First-principles data

BST50 in Pmm2, uniaxial strain ε = +1.6% along [001] by PET-MAD-S 1.6 (machine-learned potential) → strain energy per atom 1.739 meV per atom, uniaxial stress (+ tensile, − compressive) 2.716 GPa
Zn$_2$SeTe in P3m1, (11$\bar{2}$0)-plane biaxial strain: +1.5% by revPBE (remark: doubtful: it includes the strain energy of another functional's geometry) → strain energy per atom -1.215 meV per atom
Ga$_3$AlO$_6$ in R3, (0001)-plane biaxial strain: +1.5% by MACE-MPA-0 (machine-learned potential) → strain energy per atom 6.036 meV per atom, ⟨σ$_∥$⟩ (tension positive) 6.544 GPa
Mo2SSe3, sheet, +1.6% biaxial strain in its plane by PET-MAD-S 1.6 (machine-learned potential) → strain energy per atom 6.249 meV per atom, average in-plane stress σ$_{2D}$ (+ tensile, − compressive) 1.917 N/m
Mg4MnO5 in I4/mmm, +1% biaxial strain in the (001) plane by MACE-MPA-0 (machine-learned potential) → strain energy per atom 1.525 meV per atom, ⟨σ$_∥$⟩ (tension positive) 2.359 GPa
Ba$_2$TiSnO$_6$ in P4/mmm, uniaxial strain ε = -2.4% along [001] by SevenNet-0 (machine-learned potential) → strain energy per atom 5.795 meV per atom, uniaxial stress (+ tensile, − compressive) -5.755 GPa
Hf$_2$ZrTiO$_8$ in P$\bar{4}$2m, (001)-plane biaxial strain: -0.75% by DFT (PBEsol) → strain energy per atom 1.699 meV per atom, ⟨σ$_∥$⟩ (tension positive) -3.436 GPa
TaHf4C2N3 in R-3m, +0.8% biaxial strain in the (0001) plane by PET-OMAD-S (machine-learned potential) → strain energy per atom 2.129 meV per atom, ⟨σ$_∥$⟩ (tension positive) 3.688 GPa
Ba$_3$ZrTi$_2$O$_9$ in Amm2, uniaxial strain ε = -1% along [100] by rigid-ion Morse (force field) (remark: doubtful) → strain energy per atom 0.951 meV per atom, uniaxial stress (+ tensile, − compressive) -2.294 GPa
Al3PAsSb in P3m1, -4.5% biaxial strain in the (0001) plane by PET-MAD-S 1.6 (machine-learned potential) → strain energy per atom 45.39 meV per atom, ⟨σ$_∥$⟩ (tension positive) -7.112 GPa
Sn3Ge4Si3 in Cm, -3% biaxial strain in the (001) plane by MACE-MPA-0 (machine-learned potential) → strain energy per atom 12.73 meV per atom, ⟨σ$_∥$⟩ (tension positive) -2.717 GPa
K$_2$TaNbO$_6$ in P4/mmm, ε$_{biax}$ = +2% in the (001) plane, all other strains zero by DFT (PBE) → strain energy per atom 14.28 meV per atom, ⟨σ$_∥$⟩ (tension positive) 8.311 GPa
AlBN$_2$ in P3m1, ε$_{biax}$ = -2.4% in the (0001) plane, all other strains zero by DFT (PBEsol) → strain energy per atom 18.83 meV per atom, ⟨σ$_∥$⟩ (tension positive) -15.97 GPa
Ga$_2$AlAs$_3$ in Imm2, uniaxial strain ε = +1% along [010] by DFT (PBEsol) → strain energy per atom 0.690 meV per atom, uniaxial stress (+ tensile, − compressive) 1.028 GPa
stishovite (SiO2) in P42/mnm, +3% uniaxial strain along [100], other dimensions held by PET-OMat-S (machine-learned potential) → strain energy per atom 8.708 meV per atom, uniaxial stress (+ tensile, − compressive) 10.98 GPa
Mo2S3Se in P3m1, -0.5% uniaxial strain along [1-100] by GFN1-xTB (tight binding) (remark: doubtful: it relaxed to a cell whose proportions differ from the given one's by over 8%) → strain energy per atom 0.192 meV per atom, uniaxial stress (+ tensile, − compressive) -0.671 GPa